Compound & Case & Theory & Remark & Result \\
\hline
a-SiO$_{2}$ slab with 4.1 surface OH per nm² & reaction O-H* + HfCpCl3 → O-HfCl3* + CpH (HfCpCl3 = trichloro(cyclopentadienyl)hafnium) at a full inhibitor layer of acetic acid (bound by AcOH + OH* → C2H3O2* + H2O; 3.4 per nm²), 1.45 nm² cell, gas at 10 Pa & transition-state theory on HSE06-D3(BJ)//r²SCAN+rVV10 & not checked against measurements; one patch of a glass that a learned potential made; the slab has a lower form; with estimated vibrations & log10 of the net rate per site in s⁻¹, ignoring competing reactions (150 °C) -22.2; log10 of the net rate per site in s⁻¹, ignoring competing reactions (250 °C) -18.5; log10 of the net rate per site in s⁻¹, ignoring competing reactions (350 °C) -15.9 \\
pristine Ru(0001) & reaction MoCl5 → MoCl5* (between the inhibitors) at a full inhibitor layer of acetylacetone (enol) (bound by Hacac → C5H7O2* + ½ H2; 2.5 per nm²), 1.57 nm² cell, gas at 10 Pa & transition-state theory on optB88-vdW//r²SCAN+rVV10 & not checked against measurements; from a constrained structure, not a true saddle; its electronic state is in doubt; the adsorbed precursor is ionized, so this holds only at about one per cell; the inhibitors move aside, over an unknown barrier; the top may be a constrained point on the way into the layer; with estimated vibrations & log10 of the net rate per site in s⁻¹, ignoring competing reactions (250 °C) 4.1; log10 of the net rate per site in s⁻¹, ignoring competing reactions (400 °C) 4.1; log10 of the net rate per site in s⁻¹, ignoring competing reactions (550 °C) 4.0 \\
pristine W(110) & reaction Hf(NMe2)4 → C8H23HfN4* + H* (by C-H scission; Hf(NMe2)4 = tetrakis(dimethylamido)hafnium) at a full inhibitor layer of C6H6 (bound by C6H6 → C6H5* + ½ H2; 2.7 per nm²), 1.48 nm² cell, gas at 10 Pa & transition-state theory on rev-vdW-DF2//r²SCAN+rVV10 & not checked against measurements; a product has no bond to the surface, and might desorb; assumes that the H is carried off; with estimated vibrations & log10 of the net rate per site in s⁻¹, ignoring competing reactions (150 °C) -14.3; log10 of the net rate per site in s⁻¹, ignoring competing reactions (250 °C) -12.8; log10 of the net rate per site in s⁻¹, ignoring competing reactions (350 °C) -11.8 \\
amorphous Si3N4 with 4.3 NH2 and 4.3 NH per nm² & reaction N-H* + Hf(NO3)4 → N-Hf(NO3)3* + HNO3 at a full inhibitor layer of acetylacetone (enol) (bound by Hacac + NH2* → C5H7O2* + NH3; 3.4 per nm²), less one molecule per cell,, 1.16 nm² cell, gas at 10 Pa & transition-state theory on r²SCAN+rVV10 & not checked against measurements; from a constrained structure, not a true saddle; its edge-sharing tetrahedra may be unusually reactive; one patch of a glass that a learned potential made; the slab has a lower form; the true top may be higher; with estimated vibrations & log10 of the net rate per site in s⁻¹, ignoring competing reactions (150 °C) -18.6; log10 of the net rate per site in s⁻¹, ignoring competing reactions (250 °C) -13.3; log10 of the net rate per site in s⁻¹, ignoring competing reactions (350 °C) -11.7 \\